Calculated properties

compound & theory & remark & thermochemical threshold energy at 0 K [eV] \\
\hline
SbCl$_2$⁺ + H + 2e⁻ channel in electron ionization of gaseous SbHCl$_2$ & r²SCAN-D4//ωB97X-D3(BJ) & not checked against measurements & 10.85 \\
gas-phase EI fragmentation pathway InCl$_2$(NH$_3$) + e⁻ → [InCl$_2$]⁺ + NH$_3$ + 2e⁻ & ωB97M-V//ωB97X-D3(BJ) & not checked against measurements & 8.99 \\
gas-phase ion-pair formation e⁻ + HfF4(NHMe2) → HfF3(NHMe2)⁺ + F⁻ + e⁻ & PBE0-D3(BJ)//ωB97X-D3(BJ) & not checked against measurements & 9.11 \\
Cl⁻ + Si(CF$_3$)Cl$_2$⁺ ion-pair channel of gas-phase Si(CF$_3$)Cl$_3$ under electron impact & PBE0-D3(BJ)//ωB97X-D3(BJ) & not checked against measurements & 9.37 \\
electron-induced heterolytic cleavage CoOBr$_2$ → CoOBr⁺ + Br⁻ with isomerization of the cation in the gas phase & CCSD(T)//ωB97X-D3(BJ) & not checked against measurements; some of this molecule's thresholds have a large triples correction & 8.52 \\
gas-phase dissociative electron attachment e⁻ + GeCl3(OEt) → GeCl2(OEt) + Cl⁻ & ωB97M-V//ωB97X-D3(BJ) & not checked against measurements & 0.29 \\
gas-phase electron-impact dissociative ionization SnCl$_2$(OH)$_2$ + e⁻ → Cl⁺ + SnCl(OH)$_2$ + 2e⁻ & r²SCAN-D4//ωB97X-D3(BJ) & not checked against measurements & 16.59 \\
Al(NCO)⁻ + NCO channel of dissociative attachment to Al(NCO)$_2$ in the gas phase & ωB97M-V//ωB97X-D3(BJ) & not checked against measurements & 2.92 \\
gas-phase dissociative electron attachment e⁻ + ZnEt(vinyl) → Zn(vinyl) + C2H5⁻ & CCSD(T)//ωB97X-D3(BJ) & not checked against measurements & 3.25 \\
the gas-phase dissociative ionization e⁻ + Al(SH)2 → Al(SH) + SH⁺ + 2 e⁻ & PBE0-D3(BJ)//ωB97X-D3(BJ) & not checked against measurements & 12.77 \\
electron-impact dissociative attachment of GeF$_2$Br$_2$ gas forming GeF$_2$Br and Br⁻ & PBE0-D3(BJ)//ωB97X-D3(BJ) & not checked against measurements & -0.03 \\
H⁻ + SnCl⁺ ion-pair channel of gas-phase SnHCl under electron impact & r²SCAN-D4//ωB97X-D3(BJ) & not checked against measurements & 9.02 \\